With HSE06, we obtain for a regular Si-Si bond with added NH near the interface of SiO2 on relaxed Si0.25Ge0.75(001) (0.7 Å into the Si0.25Ge0.75 from interface 2) (remark: one site in one model; one charge is only metastable; a lower structure may be missing; its rebonding leaves an atom further out short of a bond; this method missed its lab check) a trap energy E$_{T}$ − E$_{V}$ for the 0/-1 transition, with respect to the Si$_{0.25}$Ge$_{0.75}$ valence band of 2.28 eV, a trap energy E$_{T}$ − E$_{V}$ for the 0/-2 transition, with respect to the Si$_{0.25}$Ge$_{0.75}$ valence band of 1.60 eV and a trap energy E$_{T}$ − E$_{V}$ for the -1/-2 transition, with respect to the Si$_{0.25}$Ge$_{0.75}$ valence band of 0.93 eV.